Calculated properties

Compound  Space group  Theory  Result
ZrMnGa  Imma  r2SCAN  electrons per atom (filled shells, Ga 4p) 2.6; band centre from the Fermi level (filled shells, Ga 4p) -3.14 eV
CrLaSi  Pnma  r2SCAN  electrons per atom (filled shells, La 5d) 2.3; band centre from the valence band top (filled shells, La 5d) -2.24 eV; electrons per atom (filled shells, La 4f) 0.2; band centre from the valence band top (filled shells, La 4f) -1.50 eV; electrons per atom (filled shells, Cr 3d) 4.9; band centre from the valence band top (filled shells, Cr 3d) -1.98 eV
AgHgS₂O₈  C2/m  r2SCAN  electrons per atom (filled shells, Ag 4d) 9.4; band centre from the valence band top (filled shells, Ag 4d) -2.44 eV; electrons per atom (filled shells, Hg 5d) 9.9; band centre from the valence band top (filled shells, Hg 5d) -4.97 eV; electrons per atom (filled shells, S 3p) 1.2; band centre from the valence band top (filled shells, S 3p) -6.57 eV
Zn₄MnSc  F4̄3m  r2SCAN  electrons per atom (filled shells, Sc 3d) 2.2; band centre from the Fermi level (filled shells, Sc 3d) -2.00 eV; electrons per atom (filled shells, Mn 3d) 5.7; band centre from the Fermi level (filled shells, Mn 3d) -3.16 eV; electrons per atom (filled shells, Zn 3d) 10; band centre from the Fermi level (filled shells, Zn 3d) -7.81 eV
AlLa₁₂Ge₅  Immm  r2SCAN  electrons per atom (filled shells, Ge 4s) 1.3; band centre from the Fermi level (filled shells, Ge 4s) -8.10 eV; electrons per atom (filled shells, Ge 4p) 2.8; band centre from the Fermi level (filled shells, Ge 4p) -2.07 eV
GaPtMg₆  I4/mmm  r2SCAN  electrons per atom (filled shells, Pt 5d) 9.4; band centre from the Fermi level (filled shells, Pt 5d) -3.37 eV; electrons per atom (filled shells, Ga 4s) 1.7; band centre from the Fermi level (filled shells, Ga 4s) -6.42 eV; electrons per atom (filled shells, Ga 4p) 3.5; band centre from the Fermi level (filled shells, Ga 4p) -3.02 eV
Ni4AlSi3  R3  r2SCAN  electrons per atom (filled shells, Ni 3d) 8.9; band centre from the Fermi level (filled shells, Ni 3d) -3.21 eV; electrons per atom (filled shells, Al 3p) 2.4; band centre from the Fermi level (filled shells, Al 3p) -5.73 eV; electrons per atom (filled shells, Si 3p) 3.0; band centre from the Fermi level (filled shells, Si 3p) -5.71 eV
Pt₂Y₆S  P2₁/c  r2SCAN  electrons per atom (filled shells, Y 4d) 2.0; band centre from the Fermi level (filled shells, Y 4d) -1.88 eV; electrons per atom (filled shells, Pt 5d) 9.0; band centre from the Fermi level (filled shells, Pt 5d) -3.55 eV; electrons per atom (filled shells, S 3p) 4.6; band centre from the Fermi level (filled shells, S 3p) -5.06 eV
KH₃P₂O₆  P2₁/c  r2SCAN  electrons per atom (filled shells, O 2p) 5.0; band centre from the valence band top (filled shells, O 2p) -3.09 eV
PbCdLi₂  Fm3̄m  r2SCAN  electrons per atom (filled shells, Cd 4d) 10; band centre from the Fermi level (filled shells, Cd 4d) -9.20 eV; electrons per atom (filled shells, Pb 6s) 1.7; band centre from the Fermi level (filled shells, Pb 6s) -8.72 eV; electrons per atom (filled shells, Pb 6p) 3.8; band centre from the Fermi level (filled shells, Pb 6p) -2.12 eV
PaCo₂Cs₂O₆  P2₁/m  r2SCAN+U  electrons per atom (filled shells, Pa 5f) 1.5; band centre from the valence band top (filled shells, Pa 5f) -2.36 eV; electrons per atom (filled shells, O 2p) 4.9; band centre from the valence band top (filled shells, O 2p) -2.67 eV
CuNiCaGe₂  I4̄m2  r2SCAN  electrons per atom (filled shells, Ni 3d) 8.9; band centre from the Fermi level (filled shells, Ni 3d) -1.88 eV; electrons per atom (filled shells, Cu 3d) 9.7; band centre from the Fermi level (filled shells, Cu 3d) -3.59 eV; electrons per atom (filled shells, Ge 4s) 1.5; band centre from the Fermi level (filled shells, Ge 4s) -9.00 eV